{"compound": "tetragonal Ag2HgGeTe4", "space_group": "I-4", "system": "-0.75% (001) biaxial strain", "method": "DFT (PBEsol)", "energy relative to the unstrained cell [meV/atom]": 0.423, "mean in-plane stress, positive in tension [GPa]": -0.300}
{"compound": "monoclinic Ag2HgGeSSe3", "space_group": "Cm", "system": "+0.5% (001) biaxial strain", "method": "DFT (r2SCAN)", "energy relative to the unstrained cell [meV/atom]": 0.165, "mean in-plane stress, positive in tension [GPa]": 0.212}
{"compound": "monoclinic InSbF6", "space_group": "C2/m", "system": "[100]–[010] shear strain: +2.25%", "method": "SevenNet-l3i5+D3(BJ) (machine-learned potential)", "remark": "doubtful: the cells may differ in a second way, such as a distortion that only some of them made, so their differences needn't come from the stated change", "energy relative to the unstrained cell [meV/atom]": -1.612}
{"compound": "monoclinic LiVF6", "space_group": "C2/m", "system": "under uniaxial strain of -1.2% in the [001] direction", "method": "r2SCAN+D3(BJ)", "energy relative to the unstrained cell [meV/atom]": 0.182, "uniaxial stress, positive in tension [GPa]": -0.434}